At the r2SCAN+SOC level, the neutral S vacancy (VS) in La2Nb2O5S2 [I4/mmm] (33-atom cell) shows a density of states within about 0.4 eV of the Fermi energy of 0.339 states/eV per atom.